Calculated properties

Within PBEsol on HSE06 geometries, a complex of a P-on-Si substitution and a vacancy on the Si sublattice in zinc-blende SiGe (an ordered alloy, charge 0, spin 1/2, about C1 symmetry, nucleus: Si with 4 Ge at 2.40 to 2.49 Å, 5.81 Å from the atom with the most spin) (remark: the ground state is unsure; the isotropic part lacks core polarization) is found to have a ²⁹Si isotropic hyperfine coupling constant of -20.2 MHz and an anisotropic HF interaction constant b for ²⁹Si (defined by A∥ = a + 2b) of -4.45 MHz. An As-on-N substitution in β-Si₃N₄ (charge -3, spin 1/2, on the N site with 3 Si at a mean 1.74 Å, about C1 symmetry, nucleus: Si with 4 N at 1.71 to 1.75 Å, 5.29 Å from the atom with the most spin) was studied in DD-PBE0 on HSE06 geometries (remark: this charge is never the stable one; the isotropic part lacks core polarization), where its ²⁹Si isotropic hyperfine coupling constant equals -14.9 MHz and its anisotropic HF interaction constant b for ²⁹Si (defined by A∥ = a + 2b) equals -0.62 MHz. An interstitial Zr atom in Si (charge 0, spin 1, about C3v symmetry, nucleus: Si with 4 Si at 2.31 to 2.47 Å and 1 Zr at 2.53 Å, 2.53 Å from the atom with the most spin, mean of 3 alike) was studied in DFT-HSE06 (remark: the ground state is unsure; not fully relaxed; the isotropic part lacks core polarization), where its ²⁹Si isotropic hyperfine coupling constant equals -6.01 MHz and its anisotropic HF interaction constant b for ²⁹Si (defined by A∥ = a + 2b) equals -1.10 MHz. A B-on-C substitution in 4H-SiC (4H polytype, charge +1, spin 1, on the quasi-cubic site of C, about Cs symmetry, nucleus: Si with 3 C at 1.86 to 1.89 Å and 1 B at 2.01 Å, 2.01 Å from the atom with the most spin, mean of 2 alike) was studied in DFT-HSE06 (remark: the ground state is unsure; the isotropic part lacks core polarization), where its ²⁹Si isotropic hyperfine coupling constant equals 6.63 MHz and its anisotropic HF interaction constant b for ²⁹Si (defined by A∥ = a + 2b) equals -9.54 MHz. A complex of an interstitial H atom and an O interstitial in α-quartz SiO₂ (charge 0, spin 1/2, about C1 symmetry, nucleus: Si with 4 O at 1.60 to 1.61 Å, 2.9 Å from the atom with the most spin) was studied in DD-PBE0 on HSE06 geometries (remark: the isotropic part lacks core polarization), where its ²⁹Si isotropic hyperfine coupling constant equals 1.89 MHz and its anisotropic HF interaction constant b for ²⁹Si (defined by A∥ = a + 2b) equals -0.57 MHz. Within r2SCAN on HSE06 geometries, an oxygen divacancy in sinoite (Si₂N₂O) (charge -1, spin 1/2, about Cs symmetry, nucleus: Si with 3 N at 1.76 to 1.83 Å and 1 Si at 2.44 Å, with the most spin, mean of 2 alike) (remark: the isotropic part lacks core polarization) is found to have a ²⁹Si isotropic hyperfine coupling constant of 6.05 MHz and an anisotropic HF interaction constant b for ²⁹Si (defined by A∥ = a + 2b) of -10.5 MHz.